1. orthorhombic MoRu6Al5 (Immm), (001) slab, slab thickness = 19.0 Å: HSE06 (remark: doubtful: it includes the strain energy of another functional's geometry) surface formation energy 2.48 J/m^2
2. Ti2Ta5 (I4/mmm), (100) surface, 6.5 Å film: PBEsol (remark: doubtful: the cells may differ in a second way, such as a distortion that only some of them made, so their differences needn't come from the stated change) surface formation energy 2.57 J/m^2